First-principles data

DFT-r2SCAN predicts that La₆FeRu [P2₁/m, #11] has a shear modulus G of 14 GPa and an elastic modulus of 37 GPa.
DFT-r2SCAN gives MgSiO₃ [Pnma, #62] a shear modulus G of 92 GPa and an elastic modulus of 226 GPa. In the lab, MgSiO3 (perovskite, Pnma) shows a shear modulus of 184.2 GPa (298 K, Voigt-Reuss-Hill average). In the lab, MgSiO3 (phase not stated) shows a Young's modulus of 90 GPa (ceramic).
DFT-r2SCAN predicts that Ca2Si [P-62m] has a shear modulus G of 28 GPa and an elastic modulus of 68 GPa.
DFT-r2SCAN predicts that Hf₂Ni₃Si₄ [Cmce, #64] has a shear modulus G of 105 GPa and an elastic modulus of 266 GPa.
DFT-r2SCAN predicts that scheelite-type BaMoO4 [I41/a] has a shear modulus G of 26 GPa and an elastic modulus of 68 GPa.
DFT-r2SCAN gives IrBiSb [P2₁/c, #14] a shear modulus G of 69 GPa and an elastic modulus of 172 GPa.
DFT-r2SCAN predicts that GdCo [P6₃/mmc, #194] has a shear modulus G of 34 GPa and an elastic modulus of 89 GPa.
DFT-r2SCAN gives Mg₂TiS₄ [Cmmm, #65] a shear modulus G of 39 GPa and an elastic modulus of 97 GPa.